Formula & Symmetry & System & Method & Heat of formation [eV/atom] \\
\hline
CaIr$_3$RhSr & R$\bar{3}$m & R$\bar{3}$m configuration, 25% heteroatomic pairs & PET-OMat-S (machine-learned potential) & -0.35 \\
AlKTe$_2$ & C2/c & - & SevenNet-l3i5+D3(BJ) (machine-learned potential) & -0.78 \\